| Formula | Space group | Theory | Remark | net magnetic moment μ [μB per atom] |
|---|---|---|---|---|
| C6H8Cl6Cu2N4 | P-1 | LDA | not the ground state | 0.00 |
| cubic perovskite F3MnTl | - | EV93 | - | 0.00 |